## Ti$_3$TaAl$_8$ in Cm
PBE results
DOS within ~0.4 eV of E$_F$: 0.436 states/eV per atom

## Na$_6$GeSe in P$\bar{6}$m2, neutral sodium vacancy (VNa) (9-fold site), 24-atom cell
PBEsol results
DOS within ~0.4 eV of E$_F$: 0.304 states/eV per atom

## CsCl-type BeCo
rev-vdW-DF2 results
DOS within ~0.4 eV of E$_F$: 0.908 states/eV per atom
spin polarization around the Fermi energy: -35.92 %
maximum local spin moment: 0.355 μB

## Nb6CN2 in P-3m1, neutral C interstitial, 36-atom cell
PBEsol results
DOS within ~0.4 eV of E$_F$: 0.420 states/eV per atom

## MoAl$_5$ in R$\bar{3}$c
LDA results
DOS within ~0.4 eV of E$_F$: 0.245 states/eV per atom

## CSi$_3$ in R3m, substitutional phosphorus on the silicon site (PSi) (next to 1 C), 1 in 21
PBE results
DOS within ~0.4 eV of E$_F$: 0.199 states/eV per atom

## WRuO4 in P-421m, neutral O vacancy (next to 1 Ru and 2 W), 24-atom cell
vdW-DF2 results
DOS within ~0.4 eV of E$_F$: 0.271 states/eV per atom

## NbWGeSi$_3$ in Pm, neutral tungsten vacancy (VW) (next to 4 Ge and 6 Si), 24-atom cell
PBE results
DOS within ~0.4 eV of E$_F$: 0.396 states/eV per atom

## beta′-TiNi$_2$Al, neutral nickel vacancy (VNi), 32-atom cell
AM05 results
DOS within ~0.4 eV of E$_F$: 0.801 states/eV per atom

## Mg$_2$ZnCuO$_4$ in Pm
r2SCAN results
DOS within ~0.4 eV of E$_F$: 0.270 states/eV per atom
spin polarization around the Fermi energy: -88.50 %
maximum local spin moment: 0.635 μB

## L12 AlCu$_3$ in Pm$\bar{3}$m
r2SCAN results
remark: doubtful
DOS within ~0.4 eV of E$_F$: 0.290 states/eV per atom

## Ti$_4$Si$_3$Ge in Fmmm, substitutional aluminum on the silicon site (AlSi) (next to 4 Si and 8 Ti), 16.7% Al
LDA (VWN) results
DOS within ~0.4 eV of E$_F$: 0.635 states/eV per atom

## IrCoCu2Al4 in Cmm2
PBE results
DOS within ~0.4 eV of E$_F$: 0.103 states/eV per atom

## FeNiB$_2$ in C2/m, neutral iron on the nickel site (FeNi), 24-atom cell
PBEsol results
DOS within ~0.4 eV of E$_F$: 0.524 states/eV per atom
spin polarization around the Fermi energy: -14.92 %
net spin magnetisation per cell: 3.125 μB
maximum local spin moment: 0.764 μB

## cubic Laves phase LaRu$_2$
PBE results
DOS within ~0.4 eV of E$_F$: 1.363 states/eV per atom

## WTiO4 in Pmmm
r2SCAN results
DOS within ~0.4 eV of E$_F$: 0.445 states/eV per atom